DFT results

At the CHGNet 0.3.0+D3(BJ) (machine-learned potential) level, C6H10N2O4 in Ibam (at 3 GPa) (remark: without LO-TO splitting) shows a maximum zone-center phonon frequency (no LO-TO splitting) of 3096 cm⁻¹.
At the HSE level, Au4Pb in I4/m (remark: doubtful: it relaxed to a cell whose proportions differ from the given one's by over 8%; without LO-TO splitting) shows a maximum zone-center phonon frequency (no LO-TO splitting) of 135 cm⁻¹.
According to SevenNet-0 (machine-learned potential), CrCu2ZnN in P4/mmm (remark: without LO-TO splitting) has a maximum zone-center phonon frequency (no LO-TO splitting) of 547 cm⁻¹.
At the MACE-MPA-0+D3(BJ) (machine-learned potential) level, SnH3Br in Cmc2_1 (remark: doubtful: it relaxed to a cell whose proportions differ from the given one's by over 8%; without LO-TO splitting) shows a maximum zone-center phonon frequency (no LO-TO splitting) of 1985 cm⁻¹.
At the PET-OMat-S (machine-learned potential) level, Fe7GaN2 in P4/mmm (remark: without LO-TO splitting) shows a maximum zone-center phonon frequency (no LO-TO splitting) of 630 cm⁻¹.
According to SG4, Mg3Hg3Se5Te in P3m1 (remark: without LO-TO splitting) has a maximum zone-center phonon frequency (no LO-TO splitting) of 293 cm⁻¹.
At the HSE level, MnWB in P4/mbm (remark: doubtful; without LO-TO splitting) shows a maximum zone-center phonon frequency (no LO-TO splitting) of 579 cm⁻¹.
At the GGA-PBEsol level, a 2D slab of WMoS3Se (-2% uniaxial strain in its plane, at right angles to a shortest lattice vector) (remark: without LO-TO splitting) shows a maximum zone-center phonon frequency (no LO-TO splitting) of 447 cm⁻¹.